DFT results

Compound; Functional; Remark; Thermochemical onset at 0 K [eV]
gas-phase EI fragmentation GeH2F2 + e⁻ → [GeH2F]⁺ + F + 2e⁻; PBE0-D3(BJ)//ωB97X-D3(BJ); not checked against measurements; 13.65